First-principles data

DFT (PBEsol) predicts that ordered Cd0.5Zn0.5S0.5Se0.5 (space group #160) has a second-order elastic constant C13 of 42.83 GPa, a second-order elastic constant C33 of 109.6 GPa, a second-order elastic constant C44 of 18.67 GPa, a Poisson's ratio from the Hill-averaged bulk and shear moduli of 0.345, a longitudinal sound speed in the polycrystalline material of 4.258 km/s and a vt (polycrystal) of 2.071 km/s.
r2SCAN meta-GGA predicts that WMoC (space group #156) has a second-order elastic constant C13 of 229.9 GPa, a second-order elastic constant C33 of 533.0 GPa, a second-order elastic constant C44 of 154.1 GPa, an unscreened plasma energy averaged over polarisation directions of 6.795 eV, a basal-plane Drude plasma energy ħω_p of 6.239 eV and a bare c-axis plasma frequency ωp,c of 7.789 eV.